Calculated properties

With DFT (PBEsol), we obtain for a neutral Sr vacancy (site 1 of 3) in Sr9CaSi6 (C2/m) (32-atom cell, from the pure elements) an E_form of 1.57 eV.

With DFT-LDA, we obtain for YZrZn2 (Fm-3m) a DOS near EF (about ±0.2 eV) of 1.119 states/eV per atom and an average Fermi velocity of 2.315 10⁵ m/s.

Calculations on a (11-20) film of SrNiSi2 (about 10 Å thick (on the ordered crystal's own axes), with Pd for the outermost Ni) with HSE06 hybrid DFT yield a calculated energy gap of 0.00 eV.

Calculations on the (110) facet of Y5ScAl4 (P4/mmm) (7.5-Å-thick slab) with r2SCAN+SOC yield a DOS near EF (about ±0.2 eV) of 1.186 states/eV per atom.

Calculations on phosphorus replacing selenium (P_Se) in zinc indium selenide (P-42m) (1/16 substitution) with r2SCAN+rVV10 yield a net μ_spin per cell of 1 μB and a largest atomic spin magnetic moment of 0.469 μB.

Calculations on the (11-20) facet of ordered ScSe0.5S0.5 (R3m) (10.9-Å-thick slab) with r2SCAN meta-GGA yield a surface energy σ of 1.19 J/m2.

With DFT (PBEsol), we obtain for Ti4SnBiN2 (P-6m2) a C33 of 233.8 GPa, a C44 of 75.34 GPa, a VRH Poisson's ratio of 0.286, a longitudinal wave speed cL in a polycrystal of 5.573 km s⁻¹, an aggregate shear-wave velocity VS of 3.048 km s⁻¹ and a Debye temperature from elastic constants of 413.8 K.

With DFT (PBEsol), we obtain for SnPb2Ge2Si (Cm) a formation energy per atom of 0.22 eV per atom.